First-principles data

Within DFT (PBEsol), ordered RuAl0.5Ga0.5 (space group P4/mmm) is found to have a cell volume per atom of 13.3 Å^3/atom.